MnTe2 (manganese ditelluride) (space group #164) / DFT-HSE06 (remark: doubtful: it includes the strain energy of another functional's geometry) / ΔHf -0.34 eV/atom [observed: MnTe2 (Pa-3): formation enthalpy = -125.6 kJ/mol]
ordered Sn0.1Si0.9 (space group #82), neutral Si interstitial, 30-atom cell / DFT-r2SCAN / maximum change in position of a host atom 0.107 Å
Co4NiPt4(100) (space group #139), 7.9 Å film / PBEsol+SOC / magnetic moment 1.05 Bohr magnetons per atom
Cs2Ga2As2O, (110) film, about 8 Å thick (on the ordered crystal's own axes) / DFT (LDA) / CBM depth below vacuum 2.12 eV
FeCoPt (space group P-6m2), (11-20) surface, 8.2 Å film / DFT-r2SCAN / γ_surf 2.00 J/m2
Mo2Ta (space group #164), substitutional Re on the Mo site (next to 2 Mo and 6 Ta), 1 in 24 / DFT-r2SCAN / substitutional energy -0.52 eV
Hf3Si2 (space group #127), substitutional Mg on the Hf site (4-fold site), 1 in 24 / MS0 / density of states within about 0.4 eV of the Fermi energy 0.614 states/eV per atom
Cu5HfSc4 (space group #123) / PET-OMAD-S (machine-learned potential) / ΔHf -0.24 eV/atom